{"compound": "BaMgFeH6", "space_group": "F-43m", "method": "GGA-PBEsol", "remark": "doubtful", "m_h* (harmonic average over directions) [m_e]": 6.713}
{"compound": "demicheleite-(Cl) (BiSCl)", "space_group": "Pnma, orthorhombic", "system": "+1% biaxial strain in the (001) plane", "method": "LDA", "electron effective mass m* [m_e]": 0.38}